First-principles data

* rock-salt tin(II) selenide (space group Fm-3m): PBEsol (remark: doubtful; without LO-TO splitting) highest Γ-point phonon frequency 38 cm-1
* ordered NbSeS0.5Te0.5, two-dimensional (2D) nanosheet, in the unit cell of Mo2Se2STe: PBE calculated band gap 0.00 eV
* PbZnTe2 (space group R-3m): PBEsol (remark: without LO-TO splitting) highest Γ-point phonon frequency 119 cm-1
* MnVS4 (space group Cmmm): revPBE (remark: doubtful: it includes the strain energy of another functional's geometry) E_form -0.38 eV per atom
* Cs3LuBr6 (space group Fm-3m): PBEsol calculated band gap 4.05 eV
* K5NaS3 (space group P-62m): PBE electron band mass 0.32 m₀
* calcite-type aluminium orthoborate (space group R-3c), ε_biax = -1.5% in the (0001) plane: PBEsol εs 8.1
* ordered Hf0.25Ti0.75 (space group Pmmm): PBE DOS within ~0.2 eV of EF 1.686 states/eV per atom, avg. Fermi velocity vF 2.677 10⁵ m/s
* NiO (space group Cmc21): PBEsol net spin moment 0.00 Bohr magnetons per atom
* ordered In0.75Al0.25Sb0.5As0.5 (space group R3m): LDA (remark: doubtful: it includes the strain energy of another functional's geometry) E_form -0.12 eV per atom
* Na4Ag2Mn3O6 (space group C2/c): PBE+U E_form -1.46 eV per atom
* Ge3Hf3N8 (space group P-6): r2SCAN calculated band gap 1.90 eV
* GeBi2Sb2Te7 (space group P-3m1): LDA (remark: doubtful: the gap is so narrow that the bands may be inverted) electron band mass 0.09 m₀
* SrCr2As2 (space group I4/mmm), uniaxial strain ∥ [001]: +2.4%: PET-OMat-S (machine-learned potential) (remark: doubtful: it relaxed to a cell whose proportions differ from the given one's by over 8%) energy relative to the unstrained structure 1.740 meV/atom, uniaxial normal stress (compression negative) 1.227 GPa
* ordered Hf0.5Zr0.5Cl4 (space group P2), ε_biax = +1.5% in the (001) plane: PBE+D3(BJ) cell volume per atom 28.1 Å3/atom
* VHfCN (space group P4/mmm), ε_biax = -2% in the (001) plane: PBE DOS within ~0.2 eV of EF 0.610 states/eV per atom, average in-plane stress (σxx + σyy)/2 (tensile > 0) -13.45 GPa